Crystal  Symmetry  Theory  Remark  Magnetization M [Bohr magnetons per atom]
tetragonal thorium oxide telluride  P4/nmm  r2SCAN+rVV10  -  0.00
Sc3SiB6  P2/m  r2SCAN  -  0.00
trigonal Au12V36C25  P31m  r2SCAN  -  0.00
trigonal GaLa6Te5  P-3m1  rev-vdW-DF2  -  0.00
monoclinic vanadium(IV) fluoride  P21/c  r2SCAN+U+rVV10  -  0.00
monoclinic KSrN2H3  P21/m  vdW-DF3-opt2  -  0.00
tetragonal Ga3Ir4Cs  P4/mmm  r2SCAN+rVV10  the magnetic order is undecided  0.18
Sr4GeTe2  I-42d  r2SCANh  -  0.00
tetragonal Al2Ir2Ba  P4/nmm  r2SCAN+rVV10  -  0.00
cubic magnesium orthotellurate  Ia-3  r2SCAN  -  0.00
monoclinic Al4MgLi2Te8  C2  r2SCAN+rVV10  -  0.00
cubic spinel In5AgS8  F-43m  r2SCAN  -  0.00
trigonal Al2Ag6Mg  P-3m1  r2SCAN  -  0.00
C14 Be2W  P63/mmc  PBEsol  -  0.00
Y3ThN4  R-3m  r2SCAN+rVV10  -  0.00
monoclinic Nb12N13  C2/m  r2SCAN  -  0.00
orthorhombic SrV2O9P2  Pnma  r2SCAN+U  the magnetic order is undecided  0.29
BaCeO(O2)2  Pmmm  r2SCAN  -  0.00
trigonal La2Cs2S3  P-3m1  r2SCAN+rVV10  -  0.00
triclinic Sr14K2Ge3Te9  P1  r2SCAN+rVV10  -  0.00
rhombohedral scandium sesquioxide  R-3c  r2SCAN  -  0.00
orthorhombic In3Bi2O4F7  Aem2  r2SCAN+rVV10  -  0.00
rhombohedral lithium hexachlorohafnate  R-3  r2SCAN+D4  -  0.00
rhombohedral Re3Mo3LiTe8  R3  r2SCAN+rVV10  -  0.00
LaYCu6Ga4Rh4O24  P2/m  r2SCAN  -  0.00
YCd2AsSe2  R3m  r2SCAN+rVV10  -  0.00
cubic boron nitride  -  r2SCAN  -  0.00
orthorhombic Ag2IF  Cmce  r2SCAN+rVV10  -  0.00
cubic Pt24OsCo7  Pm-3m  r2SCAN  the magnetic order is undecided  0.51
Ti10O19  C2/m  r2SCAN  -  0.00
tetragonal Al2Ag6Ti  I4/mmm  r2SCAN  -  0.00
hexagonal AlNi2Si  P63/mmc  r2SCAN  -  0.00